First-principles data

| Formula | System | Functional | Remark | 0 K dissociation energy [eV] |
|---|---|---|---|---|
| the gas-phase dissociation Ga(EtCp)Me⁻ (rearranged) → GaMe + EtCp⁻ | - | ωB97M-V//ωB97X-D3(BJ) | not checked against measurements | 1.12 |
| unimolecular decomposition SbO<sub>2</sub>⁻ → O⁻ + SbO in vacuum | - | ωB97M-V//ωB97X-D3(BJ) | not checked against measurements | 5.02 |
| gas-phase dissociation SnCl2(thf)⁺ → SnCl2 + THF⁺ | thf: tetrahydrofuran | ωB97M-V//ωB97X-D3(BJ) | not checked against measurements | 1.58 |
| unimolecular decomposition CHCl⁻ → Cl⁻ + CH in vacuum | - | ωB97M-V//ωB97X-D3(BJ) | not checked against measurements | 1.68 |
| gas-phase dissociation Mo(CO)(PMe3)⁺ → Mo(PMe3)⁺ + CO | - | ωB97M-V//ωB97X-D3(BJ) | not checked against measurements; far from the other functionals | 0.98 |
| the gas-phase dissociation IrCp(CNMe)⁻ → Ir(CNMe) + Cp⁻ | CNMe: methyl isocyanide | ωB97M-V//ωB97X-D3(BJ) | not checked against measurements | 2.67 |
| gas-phase dissociation Te(OMe)⁺ → Te + OCH3⁺ (rearranged) | - | ωB97M-V//ωB97X-D3(BJ) | not checked against measurements | 0.89 |
| unimolecular decomposition NbCl<sub>5</sub>(PH<sub>3</sub>)⁻ → Cl⁻ + NbCl<sub>4</sub>(PH<sub>3</sub>) in vacuum | - | ωB97M-V//ωB97X-D3(BJ) | not checked against measurements | 2.40 |
| gas-phase dissociation ZrCl(OMe)2⁻ → ZrCl(OMe) + OCH3⁻ | - | ωB97M-V//ωB97X-D3(BJ) | not checked against measurements; a ground state's spin is unsure | 4.31 |
| dissociation of gaseous ReO<sub>3</sub>Cl⁺ into ReO<sub>3</sub> and Cl⁺ | - | ωB97M-V//ωB97X-D3(BJ) | not checked against measurements | 5.12 |
| the gas-phase dissociation AsHI⁺ → AsI + H⁺ | - | ωB97M-V//ωB97X-D3(BJ) | not checked against measurements | 7.70 |
| dissociation of gas-phase HfClBr<sub>2</sub>⁺ into HfBr<sub>2</sub>⁺ and Cl | - | ωB97M-V//ωB97X-D3(BJ) | not checked against measurements | 4.95 |